compound; space group; case; functional; substitutional energy [eV]
Y₂PTe; P6₃/mmc, #194; Dy-on-Y substitution, substituted fraction x = 1/16; PET-OMat-S (machine-learned potential); 0.05